amorphous Ga-Zn oxide (Ga:Zn = 1:1), O atom (bonded to 1 Ga and 3 Zn; 3.27 Å from the defect) at an O vacancy holding one H (charge -1; as H on metal; the missing O was bonded to 2 Ga and 1 Zn; nearest metals Zn at 1.7 Å, Ga at 1.7 Å, Ga at 2.1 Å, Zn at 3.4 Å and Ga at 3.5 Å) by DFT-r2SCAN (remark: such values missed their lab check; a learned potential made the glass; metals trap two of the electrons) -> oxygen-17 quadrupolar coupling C_Q -2.73 MHz, asymmetry ηQ of the quadrupole coupling tensor 0.16
amorphous Ga-Zn mixed oxide with a molar Ga-to-Zn ratio of 1:5, O atom (bonded to 4 Zn; 3.72 Å from the defect) at an O vacancy holding two H (charge 0; as two H on metals; the missing O was bonded to 4 Zn; nearest metals Zn at 2.0 Å, Zn at 2.1 Å, Zn at 2.4 Å, Zn at 2.8 Å and Zn at 2.9 Å) by HSE06 on r²SCAN geometries (remark: such values missed their lab check; a learned potential made the glass; includes a lasting rearrangement of the glass) -> oxygen-17 quadrupolar coupling C_Q -2.47 MHz
amorphous In-Ga-Zn-O (In:Ga:Zn = 2:3:1), O atom (bonded to 2 Ga; 3.46 Å from the defect) at interstitial H (charge -1; as a hydroxyl; nearest metals Ga at 2.3 Å, Zn at 2.5 Å, In at 2.6 Å, Ga at 3.1 Å and In at 3.1 Å) by LAK on r²SCAN geometries (remark: such values missed their lab check; a learned potential made the glass; metals trap two of the electrons, and in HSE06 such forms are almost never as stable as charge +1; includes a lasting rearrangement of the glass) -> oxygen-17 quadrupolar coupling C_Q -5.67 MHz
amorphous In-Zn mixed oxide with a molar In-to-Zn ratio of 1:3, O atom (bonded to 4 Zn; 2.69 Å from the defect) at an O vacancy holding two H (charge 0; as two H on metals; the missing O was bonded to 4 Zn; nearest metals Zn at 1.7 Å, Zn at 2.0 Å, Zn at 2.5 Å, Zn at 3.1 Å and Zn at 3.4 Å) by LAK on r²SCAN geometries (remark: such values missed their lab check; a learned potential made the glass; includes a lasting rearrangement of the glass) -> oxygen-17 quadrupolar coupling C_Q -2.90 MHz